Computed values

- SrCu2GeP (space group I4mm, #107), keeping the SrPd2GeP lattice: PBEsol density of states within about 0.2 eV of the Fermi energy 0.281 states/eV per atom, Drude plasma energy ħω_p averaged over directions 4.399 eV, Drude ħω_p (ab-plane component) 4.531 eV, unscreened plasma frequency along c 4.125 eV, ρ_0λ averaged over transport directions 18.26 10⁻¹⁶ Ω m², bulk resistivity × MFP, basal plane 17.61 10⁻¹⁶ Ω m²
- HfZn2 (space group P-3m1, #164): PBEsol density of states within about 0.2 eV of the Fermi energy 0.364 states/eV per atom, Drude plasma energy ħω_p averaged over directions 3.369 eV, Drude ħω_p (ab-plane component) 3.563 eV, unscreened plasma frequency along c 2.942 eV, ρ_0λ averaged over transport directions 21.94 10⁻¹⁶ Ω m², bulk resistivity × MFP, basal plane 20.10 10⁻¹⁶ Ω m²
- Li3Ga (space group Fm-3m, #225), under an applied pressure of 3 GPa: PBEsol density of states within about 0.2 eV of the Fermi energy 0.371 states/eV per atom, mean Fermi velocity ⟨v_F⟩ 8.430 10⁵ m/s
- SrMgLaIn (space group P4mm): HSE06 density of states within about 0.2 eV of the Fermi energy 0.580 states/eV per atom, mean Fermi velocity ⟨v_F⟩ 3.884 10⁵ m/s, VRH shear modulus G 17.74 GPa, E_Hill 44.88 GPa, elastic constant C11 45.07 GPa, elastic constant C12 24.01 GPa
- HfPt2Se6 (space group P-3m1, #164), under an applied pressure of 8 GPa: rVV10 density of states within about 0.2 eV of the Fermi energy 0.156 states/eV per atom
- GeSbTe3 (space group R3m, #160), uniaxial strain ∥ [1-100]: -2.4%: LDA density of states within about 0.2 eV of the Fermi energy 0.510 states/eV per atom, strain energy 2.073 meV/atom, σ_uniaxial (tensile > 0) -0.840 GPa
- AgCoIn2Bi2 (space group F222, #22): PBEsol density of states within about 0.2 eV of the Fermi energy 0.626 states/eV per atom, spin polarization near the Fermi level -22.63 %, VRH shear modulus G 24.49 GPa, E_Hill 66.28 GPa, largest atomic spin magnetic moment 0.507 μ_B, Voigt-Reuss-Hill Poisson ratio ν_VRH 0.353
- Be5Cu (space group F-43m, #216), keeping the Be5Pd lattice: HSE06 density of states within about 0.2 eV of the Fermi energy 0.128 states/eV per atom
- V4C2PS (space group P-6m2): PBEsol density of states within about 0.2 eV of the Fermi energy 0.559 states/eV per atom, VRH shear modulus G 142.7 GPa, E_Hill 355.5 GPa, elastic constant C11 392.0 GPa, elastic constant C12 112.9 GPa, elastic constant C13 178.9 GPa
- ZnZr3Ti2 (space group P4/mmm, #123): r2SCAN+SOC density of states within about 0.2 eV of the Fermi energy 1.329 states/eV per atom
- MoPd5 (space group Cmmm): PBEsol+SOC density of states within about 0.2 eV of the Fermi energy 0.875 states/eV per atom
- L12 Pt3Ag: HISS density of states within about 0.2 eV of the Fermi energy 0.633 states/eV per atom
- HfMo3N4 (space group I4/mmm, #139), keeping the HfTi3N4 lattice: PBEsol density of states within about 0.2 eV of the Fermi energy 0.605 states/eV per atom
- WRuIrRh (space group Pmmm, #47): r2SCAN+rVV10 density of states within about 0.2 eV of the Fermi energy 0.429 states/eV per atom, mean Fermi velocity ⟨v_F⟩ 5.969 10⁵ m/s, Drude plasma energy ħω_p averaged over directions 5.790 eV, ρ_0λ averaged over transport directions 10.76 10⁻¹⁶ Ω m²
- Ca2Os2Ge2C (space group C2/m, #12), shear strain of +2.4% between the [010] and [001] directions: r2SCAN+SOC density of states within about 0.2 eV of the Fermi energy 0.332 states/eV per atom
- LaNiCuSi2 (space group I-4m2): WC density of states within about 0.2 eV of the Fermi energy 0.447 states/eV per atom
- PdAu3 (space group Pmm2, #25): r²SCAN (remark: doubtful) density of states within about 0.2 eV of the Fermi energy 0.351 states/eV per atom, mean Fermi velocity ⟨v_F⟩ 8.298 10⁵ m/s
- Lu2Zr2Ag (space group I4/mmm, #139): BEEF-vdW density of states within about 0.2 eV of the Fermi energy 1.258 states/eV per atom
- Os3Al (space group Fm-3m, #225): LDA density of states within about 0.2 eV of the Fermi energy 1.076 states/eV per atom, mean Fermi velocity ⟨v_F⟩ 2.546 10⁵ m/s
- LaSc2Cu (space group P4mm, #99): HSE12s density of states within about 0.2 eV of the Fermi energy 1.358 states/eV per atom, mean Fermi velocity ⟨v_F⟩ 1.751 10⁵ m/s
- InZnAs2 (space group P2/m, #10), keeping the InAuAs2 lattice: BEEF-vdW density of states within about 0.2 eV of the Fermi energy 0.473 states/eV per atom, mean Fermi velocity ⟨v_F⟩ 6.551 10⁵ m/s
- MnAg2AuS4 (space group I-42m, #121): LDA density of states within about 0.2 eV of the Fermi energy 0.473 states/eV per atom, spin polarization near the Fermi level 63.48 %, largest atomic spin magnetic moment 2.246 μ_B
- Ca3In2Al (space group P4/mmm): rev-vdW-DF2 density of states within about 0.2 eV of the Fermi energy 0.487 states/eV per atom
- Hf2Ti3Pt (space group R-3m): WC density of states within about 0.2 eV of the Fermi energy 1.305 states/eV per atom
- LaPtZnAl2 (space group I4mm, #107): HSEsol+SOC density of states within about 0.2 eV of the Fermi energy 0.461 states/eV per atom
- Ti4CN3 (space group Pmmm, #47), keeping the Zr4CN3 lattice: HSE06 density of states within about 0.2 eV of the Fermi energy 0.405 states/eV per atom
- Ti5Zn (space group P4/mmm, #123): r²SCAN density of states within about 0.2 eV of the Fermi energy 1.296 states/eV per atom, Drude plasma energy ħω_p averaged over directions 3.920 eV, Drude ħω_p (ab-plane component) 4.200 eV, unscreened plasma frequency along c 3.288 eV, ρ_0λ averaged over transport directions 9.230 10⁻¹⁶ Ω m², bulk resistivity × MFP, basal plane 7.498 10⁻¹⁶ Ω m²
- TaIr2Cu (space group P4/mmm, #123): PBEsol density of states within about 0.2 eV of the Fermi energy 0.191 states/eV per atom, mean Fermi velocity ⟨v_F⟩ 5.578 10⁵ m/s, VRH shear modulus G 130.7 GPa, E_Hill 341.2 GPa, elastic constant C11 417.0 GPa, elastic constant C12 206.7 GPa
- CaIr2SiPb (space group I4mm, #107): PBEsol density of states within about 0.2 eV of the Fermi energy 0.310 states/eV per atom, VRH shear modulus G 54.88 GPa, E_Hill 139.9 GPa, elastic constant C11 195.2 GPa, elastic constant C12 86.09 GPa, elastic constant C13 66.72 GPa
- AuCuZn (space group P3m1, #156): HSEsol density of states within about 0.2 eV of the Fermi energy 0.233 states/eV per atom, mean Fermi velocity ⟨v_F⟩ 12.95 10⁵ m/s
- Lu3AlN (space group Pm-3m, #221): r²SCAN density of states within about 0.2 eV of the Fermi energy 0.373 states/eV per atom, VRH shear modulus G 82.30 GPa, E_Hill 196.6 GPa, elastic constant C11 228.0 GPa, elastic constant C12 47.05 GPa, elastic constant C44 77.26 GPa
- Tl2Au2Se3S (space group Amm2, #38): r²SCAN density of states within about 0.2 eV of the Fermi energy 0.051 states/eV per atom